Calculated properties

diamond-cubic germanium, substitutional Cu dopant, at the measured lattice, charge -2, spin 1/2, about Cs symmetry, nucleus: Ge with 1 Cu at 2.30 Å and 3 Ge at 2.43 to 2.47 Å, 3.73 Å from the atom with the most spin, mean of 2 alike; DD-PBE0 on HSE06 geometries (remark: probably depends on the cell's size; sensitive to the k-mesh; the isotropic part lacks core polarization); isotropic ⁷³Ge hyperfine constant: -15.8 MHz; anisotropic ⁷³Ge hyperfine coupling constant b (A∥ = a + 2b): -1.90 MHz